Calculated properties

When rhombohedral NaLaS₂ (space group R3̄m) is calculated with PBE+D3 (remark: doubtful: it includes the strain energy of another functional's geometry), the energy relative to the I41/amd phase is 13.65 meV/atom.